First-principles data

| Compound | Symmetry | Case | measured | Method | Remark | Result |
|---|---|---|---|---|---|---|
| TaMo2B2 | P4/mbm | C substituting for B, 1 in 12 | - | r²SCAN | - | density of states within about 0.4 eV of the Fermi level 0.454 states/eV per atom |
| tetragonal Zn2SeTe | #122 | substitutional Br on the Te site, 1 of 8 replaced | undoped ZnSe0.5Te0.5 (alloy, F-43m): band gap 2.12 eV | HSE | - | theoretical widest gap near the Fermi level 2.008 eV; theoretical gap between filled and empty levels 0.000 eV |
| orthorhombic NiRu3Zr2Ge3 | #38 | - | - | LAK | - | density of states within about 0.4 eV of the Fermi level 0.597 states/eV per atom |
| hexagonal TiHfAsP | #186 | neutral Ti interstitial, 32-atom supercell, elemental reference states | - | AM05 | doubtful: it includes the strain energy of another functional's geometry | formation energy 1.5 eV |
| tetragonal W6Ta | #139 | (1 0 0) surface, 4.8 Å slab | - | GGA-PBEsol | - | surface energy 4.3 J/m2 |
| CoCdOS | - | (100) thin film, ~11 Å thick, indexed on the ordered crystal's axes | - | HSE | - | magnetic moment 0.5 μB/atom |
| rhombohedral AlFeMnMoV | #160 | neutral Mn vacancy, 35-atom supercell, elemental reference states | - | SCAN+rVV10 | doubtful: it includes the strain energy of another functional's geometry | formation energy 2.1 eV |
| triclinic GaIn7AsSb7 | #1 | neutral In vacancy (site 5 of 7), 48-atom supercell, elemental reference states | - | HSE | doubtful: it includes the strain energy of another functional's geometry | formation energy 3.6 eV |